First-principles data

Calculations on atomic B on the Mo(111) surface (1.9 B atoms/nm², most stable site) with BEEF-vdW on rescaled rev-vdW-DF2 geometries (remark: the same calculation in rev-vdW-DF2 missed its lab check on pure metals) yield an adsorption energy for BH3(g) + * → B* + 3/2 H2(g) (negative if exothermic) of -0.93 eV.

Calculations on atomic B on the ferromagnetically ordered Ni(111) surface (boron coverage of 2.1 nm⁻², most stable position) with BEEF-vdW on rescaled rev-vdW-DF2 geometries (remark: the same calculation in rev-vdW-DF2 missed its lab check on pure metals) yield an adsorption energy for BH3(g) + * → B* + 3/2 H2(g) (negative if exothermic) of -0.25 eV.

Calculations on the reaction AlCH3(g) → AlCH3* (adsorption of a growth species) on clean AlN(000-1)-2×2 with Al adatoms (1.00 nm² cell) with r²SCAN+rVV10 (remark: not checked against measurements) yield an energy change on adsorption ΔE of -4.32 eV.

Calculations on one He atom on free-standing graphene with a 16-atom hole (four rings, fused as in pyrene) whose 10 rim atoms each carry one F with HSE06-D3(BJ) on r²SCAN+rVV10 geometries (remark: r2SCAN+rVV10 missed its lab check on the few such cases measured) yield an E_ads (physisorption, negative = bound) of -0.029 eV.

With HSE06-D3(BJ)//r²SCAN+rVV10, we obtain for the reaction As4(g) → As4* (adsorption of a growth species) on AlAs(110) (clean surface) (in-plane supercell area of 1.36 nm²) (remark: not checked against measurements) an adsorption energy, negative values indicate binding of -1.29 eV.

With RPBE-D3(0) on r²SCAN+rVV10 geometries, we obtain for one CH4 molecule on free-standing monolayer h-BN with a triangular 16-atom hole (ten B and six N) whose 12 rim atoms are replaced by O (relaxed defect asymmetric between its two sides, one designated the upper) (remark: r2SCAN+rVV10 missed its lab check on the few such cases measured) an E_ads in the upper-side physisorption well (negative = bound) of -0.119 eV.

Calculations on the reaction GaCl(g) → GaCl* (adsorption of a growth species) on clean AlSb(110) (1.61 nm² cell) with HSE06-D3(BJ)//r²SCAN+rVV10 (remark: not checked against measurements) yield an energy change on adsorption ΔE of -1.83 eV.

Calculations on S* on Al/Rh-terminated RhAl(110) (sulfur coverage of 1.3 nm⁻², most stable position) with RPBE on rescaled rev-vdW-DF2 geometries (remark: the same calculation in rev-vdW-DF2 missed its lab check on pure metals) yield a S adsorption energy E_ads referenced to gas-phase H2S minus H2 (negative values are exothermic) of -1.11 eV.